Within DFT-r2SCAN, the Ba-Ru-Ga compound BaRuGa3 (Pm-3m) is found to have a nearest neighbours (Ru–Ga) of 2.42 Å and a nearest neighbours (Ba–Ga) of 3.42 Å.